Calculations on Ni at the Σ9 (114)[1-10] symmetric tilt grain boundary in bcc W (substituting for W 1.4 Å from the boundary plane, one solute atom per 0.85 nm²) with r²SCAN (remark: this method missed its lab check) yield a ΔE_seg (bulk W substitutional reference, negative = exothermic segregation) of -0.99 eV.